Calculated properties

compound  case  theory  remark  result
dehydrated amorphous SiO2 with strained, exposed Si sites and 1.4 free OH/nm²  C atom (bonded to 2 H, N and C) of intact adsorbed BuNH2, θ = 0.69 nm⁻²  r2SCAN ΔSCF on r2SCAN+rVV10 geometries  its lab check passed, but had no case like this; one small patch, and a learned potential made the glass; the surface is metastable, as it has a lower form  C 1s core-electron binding energy (CEBE) from the adsorbate-free substrate's vacuum level on a scale anchored to one measured line 292.52 eV
Ru(0001), with a quarter layer of O in hcp hollows (2×2)  C atom (bonded to H, C and N, and to Ru of the surface; one of 2 alike) of intact adsorbed 1,3-dimethylimidazol-2-ylidene, coverage 0.99 per nm²  r2SCAN ΔSCF on r2SCAN+rVV10 geometries  its lab check passed, but had no case like this; a bond of the surface opens  Fermi-referenced C 1s XPS binding energy calibrated to a single measured peak 285.46 eV